## Sc5Ni2Au (space group I4/mcm)
r²SCAN results
magnetic moment: 0.10 μ_B/atom

## monoclinic PuCa2LiTe4 (space group P2/m, no. 10)
r2SCAN+rVV10 results
magnetic moment: 0.00 μ_B/atom

## rhombohedral NpRb6O6 (space group R-3, no. 148)
r2SCAN+U results
magnetic moment: 0.08 μ_B/atom

## orthorhombic CuCo3La3 (space group Cmcm, no. 63)
r²SCAN results
magnetic moment: 0.00 μ_B/atom

## triclinic FeCl3F4 (space group P-1, no. 2)
r2SCAN+U+rVV10 results
magnetic moment: 0.00 μ_B/atom

## Rb12KO7 (space group R-3)
r2SCAN+rVV10 results
magnetic moment: 0.05 μ_B/atom

## CaPuO2(SeO3)2 (space group P-1)
r²SCAN results
magnetic moment: 0.17 μ_B/atom

## tetragonal GaVIr2 (space group I4/mmm, no. 139)
r²SCAN results
magnetic moment: 0.12 μ_B/atom

## V2Ru3In (space group P4/mmm)
r²SCAN results
magnetic moment: 0.12 μ_B/atom

## Pb2CrCl6 (space group P21/c)
r2SCAN+U+rVV10 results
magnetic moment: 0.00 μ_B/atom

## rhombohedral NpIn2TlBr6 (space group R3, no. 146)
r2SCAN+U results
magnetic moment: 0.40 μ_B/atom

## RePOCl8 (space group Pnma)
r2SCAN+rVV10 results
magnetic moment: 0.18 μ_B/atom

## monoclinic RuBaO4Br (space group C2/m, no. 12)
r²SCAN results
magnetic moment: 0.00 μ_B/atom

## monoclinic UKCl5 (space group C2/c, no. 15)
r2SCAN+U results
magnetic moment: 0.00 μ_B/atom

## orthorhombic InFe2Hf2 (space group Cmmm, no. 65)
r²SCAN results
magnetic moment: 0.66 μ_B/atom

## tetragonal In2Pd9Cr (space group P4/mmm, no. 123)
r²SCAN results
magnetic moment: 0.00 μ_B/atom

## monoclinic InRhBa4 (space group C2/c, no. 15)
r²SCAN results
magnetic moment: 0.02 μ_B/atom

## hexagonal Al3FeTi3Ge2 (space group P-62m, no. 189)
r²SCAN results
magnetic moment: 0.00 μ_B/atom

## FeIr5Al6 (space group Cmmm)
r²SCAN results
magnetic moment: 0.00 μ_B/atom

## triclinic V2Br5Cl (space group P1, no. 1)
r2SCAN+U+rVV10 results
magnetic moment: 0.00 μ_B/atom

## cubic Ti4Fe3CaO12 (space group Im-3, no. 204)
r2SCAN+U results
magnetic moment: 0.60 μ_B/atom

## ZnCr2VO6 (space group P1)
r2SCAN+U results
magnetic moment: 0.70 μ_B/atom

## TiNi (space group I4/mmm)
r²SCAN results
magnetic moment: 0.00 μ_B/atom

## rhombohedral CrV3 (space group R-3m, no. 166)
r²SCAN results
magnetic moment: 0.00 μ_B/atom

## monoclinic EuK2Si4O10F (space group P21/m, no. 11)
r²SCAN results
magnetic moment: 0.33 μ_B/atom

## orthorhombic CuCo6Ti5 (space group Immm, no. 71)
r²SCAN results
magnetic moment: 0.26 μ_B/atom

## Zr3CuZn8 (space group R3m)
r²SCAN results
magnetic moment: 0.16 μ_B/atom

## trigonal Zn3Ni4Mn2 (space group P-3m1, no. 164)
r²SCAN results
magnetic moment: 1.03 μ_B/atom

## tetragonal Mn3Rb4F10 (space group I4/mmm, no. 139)
r2SCAN+U results
magnetic moment: 0.00 μ_B/atom

## tetragonal RhFe3 (space group P4/mmm, no. 123)
r²SCAN results
magnetic moment: 2.41 μ_B/atom
measured: Fe0.75Rh0.25 (alloy): saturation moment per atom = 2.39 μB (0 K)

## orthorhombic Zr2NpF11 (space group Ibam, no. 72)
r2SCAN+U results
magnetic moment: 0.29 μ_B/atom

## triclinic CoSb2O3At2 (space group P-1, no. 2)
r2SCAN+rVV10 results
magnetic moment: 0.00 μ_B/atom